compound & case & method & remark & result \\
\hline
surface reaction SiHCl3(a) → SiHCl2(a) + Cl(a) on the Si termination of hexagonal MoSi2(10-11) & - & RPBE//rev-vdW-DF2 & the saddle is mainly another motion than the bond's breaking; further bonds break past the saddle & apparent activation energy relative to the gas-phase reactant 0.90 eV \\
the reaction Mo(PhEt)2* → Mo(cyclo[C(CHCH3)CHCHCHCHCH])(PhEt)* + H* on Mo(110) precovered with 4.6 O per nm² & 1.75 nm² cell, PhEt: ethylbenzene & r²SCAN+rVV10//rev-vdW-DF2 & the same calculation in rev-vdW-DF2 missed its lab check on clean surfaces' barriers; any barrier to entering the layer is left out & apparent activation energy relative to the gas-phase reactant -1.91 eV \\
the reaction CH3CH(CH3)OH* → CH3C(CH3)OH* + H* on Ru(0001) precovered with 1.9 (EtCp) per nm² & 1.59 nm² cell & optB88-vdW//rev-vdW-DF2 & the same calculation in rev-vdW-DF2 missed its lab check on clean surfaces' barriers; any barrier to entering the layer is left out & apparent activation energy relative to the gas-phase reactant 0.22 eV \\
reaction Rh(cod)(Cp)* → Rh(cyclo[CCHCHCHCH])(cod)* + H* on Rh(111) & cod: 1,5-cyclooctadiene & RPBE//rev-vdW-DF2 & - & apparent activation energy relative to the gas-phase reactant 0.83 eV \\
reaction HCl* → Cl* + H* on Al-terminated θ-CuAl2(001) precovered with 5.5 Cl per nm² & supercell area of 1.46 nm² & optB88-vdW//rev-vdW-DF2 & the same calculation in rev-vdW-DF2 missed its lab check on clean surfaces' barriers; any barrier to entering the layer is left out & apparent activation energy relative to the gas-phase reactant -0.04 eV \\
the reaction SiCl3N(C(CH3)(NCH3))(CH3)* → Me-amd* + SiCl3* on Si-terminated CoSi2(111) & Me-amd: N,N'-dimethylacetamidinate & RPBE//rev-vdW-DF2 & only an estimate, as no saddle converged & apparent activation energy relative to the gas-phase reactant 1.89 eV \\
the reaction SiHCl3* → SiHCl2* + Cl* on Ru/Si-terminated CsCl-type RuSi(110) & - & RPBE//rev-vdW-DF2 & it probably has a faster way to split; DFT didn't follow the whole path & apparent activation energy relative to the gas-phase reactant 1.49 eV \\
reaction AlH3(N(CH3)3)* → AlH2(N(CH3)3)* + H* on Al/Ni-terminated NiAl(110) precovered with 8.5 CO per nm² & supercell area of 0.94 nm² & RPBE//rev-vdW-DF2 & the saddle has no imaginary mode on a rigid slab; the layer rearranges into a higher form than its reference, and a lower one may exist & apparent activation energy relative to the gas-phase reactant 1.24 eV; difference in gas-referenced transition-state energy between the covered and clean surfaces (covered − clean) 2.19 eV \\
C2H2(ads) → 2 CH(ads) on Ir(111) with 23.3 preadsorbed B atoms per nm² & supercell area of 1.03 nm² & r²SCAN+rVV10//rev-vdW-DF2 & the same calculation in rev-vdW-DF2 missed its lab check on clean surfaces' barriers; the saddle has no imaginary mode on a rigid slab; the surface itself rearranges; the layer rearranges into a higher form than its reference, and a lower one may exist; the search may have missed a lower arrangement of the layer & apparent activation energy relative to the gas-phase reactant -2.83 eV \\
conversion of the SiI3OC(CH3)(CHC(CH3)(O)) adsorbate to acetylacetonate and SiI3 adspecies at the Si-terminated (011) surface of the MnP-type phase of RhSi (unit cell with b < a < c) & acac: acetylacetonate & r²SCAN+rVV10//rev-vdW-DF2 & the same calculation in rev-vdW-DF2 missed its lab check; only an estimate, as no saddle converged; a reactant or product has no intact minimum; further bonds break past the saddle & apparent activation energy relative to the gas-phase reactant -2.07 eV \\
SiCl3N(C(CH3)(NCH(CH3)2))(CH(CH3)2)* → iPr-amd* + SiCl3* on the Co/Si-terminated CoSi(100) surface & iPr-amd: N,N'-diisopropylacetamidinate & optB88-vdW//rev-vdW-DF2 & the same calculation in rev-vdW-DF2 missed its lab check; only an estimate, as no saddle converged; further bonds break past the saddle & apparent activation energy relative to the gas-phase reactant -0.20 eV \\
the reaction SiFI3* → SiI3* + F* on Ni/Si-terminated NiSi(111) & - & RPBE//rev-vdW-DF2 & the path may rise further; only an estimate, as no saddle converged; further bonds break past the saddle & apparent activation energy relative to the gas-phase reactant 0.84 eV \\
elementary step SiF3N(CH3)2* + * → SiF2N(CH3)2* + F* on Mo3Si(110) with Si termination & - & RPBE//rev-vdW-DF2 & the barrier may be too low, as DFT didn't follow the whole path; DFT didn't follow the whole path & apparent activation energy relative to the gas-phase reactant 1.14 eV \\
dissociation of Al(CH3CH(CH3)O)(C2H5)2* into Al(C2H5)2* and CH3CH(CH3)O* on Al-terminated Al3Ti(110) & - & rev-vdW-DF2 & this method missed its lab check; only an estimate, as no saddle converged; a reactant or product has no intact minimum & apparent activation energy relative to the gas-phase reactant -1.35 eV \\
reaction Al(CH3)3* → Al(CH3)2* + CH3* on Al/Sc-terminated Al3Sc(111) precovered with 8.6 Cl per nm² & supercell area of 1.16 nm² & RPBE//rev-vdW-DF2 & - & apparent activation energy relative to the gas-phase reactant 2.16 eV \\